Simulation summary

* ORb6Se2 (P-3m1, no. 164): MACE-MPA-0 (machine-learned potential) Voigt–Reuss–Hill shear modulus 8.87 GPa, polycrystalline Young's modulus (Hill) 22.03 GPa, elastic stiffness constant C11 28.22 GPa, elastic stiffness constant C12 6.28 GPa, elastic stiffness constant C13 8.18 GPa, elastic stiffness constant C33 26.53 GPa
* F6LiTa (P4_2/mcm, no. 132): PET-MAD-S 1.6 (machine-learned potential) Voigt–Reuss–Hill shear modulus 11.70 GPa, polycrystalline Young's modulus (Hill) 31.67 GPa, elastic stiffness constant C11 80.33 GPa, elastic stiffness constant C12 20.72 GPa, elastic stiffness constant C13 17.46 GPa, elastic stiffness constant C33 57.51 GPa
* AlFeLa2O6 (P4/mmm, no. 123): PBEsol (remark: doubtful) Voigt–Reuss–Hill shear modulus 119.8 GPa, polycrystalline Young's modulus (Hill) 301.8 GPa, elastic stiffness constant C11 370.6 GPa, elastic stiffness constant C12 128.1 GPa, elastic stiffness constant C13 136.0 GPa, elastic stiffness constant C33 342.6 GPa
* CdHg2S5Zn2 (R3m, no. 160): PBEsol Voigt–Reuss–Hill shear modulus 20.74 GPa, polycrystalline Young's modulus (Hill) 56.25 GPa, elastic stiffness constant C11 88.74 GPa, elastic stiffness constant C12 49.73 GPa, elastic stiffness constant C13 48.02 GPa
* As5Ga6N (P3m1, no. 156): PET-OMat-S (machine-learned potential) Voigt–Reuss–Hill shear modulus 30.40 GPa, polycrystalline Young's modulus (Hill) 78.61 GPa, elastic stiffness constant C11 98.62 GPa, elastic stiffness constant C12 55.16 GPa, elastic stiffness constant C13 30.12 GPa, elastic stiffness constant C33 143.3 GPa
* Al5Ga3P4As4 (Cm): PET-MAD-S 1.6 (machine-learned potential) Voigt–Reuss–Hill shear modulus 42.08 GPa, polycrystalline Young's modulus (Hill) 105.5 GPa, VRH Poisson's ratio 0.254, empirical-model Hv 6.354 GPa, isotropic aggregate V_P 5.948 km/s, transverse sound velocity v_t of the polycrystalline aggregate 3.415 km/s
* ScPt7 (Fm-3m): PET-OMAD-S (machine-learned potential) Voigt–Reuss–Hill shear modulus 79.24 GPa, polycrystalline Young's modulus (Hill) 214.5 GPa, elastic stiffness constant C11 314.5 GPa, elastic stiffness constant C12 208.4 GPa, elastic stiffness constant C44 103.7 GPa, VRH Poisson's ratio 0.353
* CoIn2TiO6 (R3): CHGNet 0.3.0 (machine-learned potential) Voigt–Reuss–Hill shear modulus 37.07 GPa, polycrystalline Young's modulus (Hill) 98.27 GPa, elastic stiffness constant C11 177.2 GPa, elastic stiffness constant C12 101.4 GPa, elastic stiffness constant C13 55.13 GPa, elastic stiffness constant C33 111.5 GPa